Simulation summary

compound; symmetry; system; method; remark; result
RhSi; Pnma, No. 62; C trapped at a vacancy of Si, nearest neighbors of C: 5 Rh; PBEsol on rescaled r2SCAN geometries; not checked against measurements; "interstitial C–vacancy binding energy without zero-point correction (positive = attractive) 2.32 eV; vacancy trap binding energy for the carbon interstitial (attraction positive, r2SCAN ZPVE included) 2.37 eV"
TiAlN₂; I4₁/amd, No. 141; C trapped at a vacancy of Ti, C–N coordination 1, one Al on the Ti sublattice, N host atoms displaced off their sites; r2SCAN+rVV10 on rescaled r2SCAN geometries; "not checked against measurements; a site further from the vacancy may bind it more; the lone vacancy reconstructs, with one Al atom moved from its own site to a site of Ti"; "interstitial C–vacancy binding energy without zero-point correction (positive = attractive) 0.03 eV; vacancy trap binding energy for the carbon interstitial (attraction positive, r2SCAN ZPVE included) 0.03 eV"
HfB2; P6/mmm; C trapped at a vacancy of Hf, C next to 3 B, host B displaced off the lattice sites; r2SCAN+rVV10 on rescaled r2SCAN geometries; not checked against measurements; "interstitial C–vacancy binding energy without zero-point correction (positive = attractive) 1.31 eV; vacancy trap binding energy for the carbon interstitial (attraction positive, r2SCAN ZPVE included) 1.36 eV"
Ti2AlN; P63/mmc; C trapped at a vacancy of Ti, C next to 3 Al and 3 Ti; DFT (r2SCAN); "not checked against measurements; the lowest interstitial has a host atom off its site, which may take a high barrier to reach; in the undisturbed crystal it would dissolve less, bind to vacancies more strongly and perhaps move faster; a site further from the vacancy may bind it more"; "interstitial C–vacancy binding energy without zero-point correction (positive = attractive) -0.66 eV; Eb of interstitial C to the vacancy (with ZPE, Eb > 0 for attraction) -0.64 eV"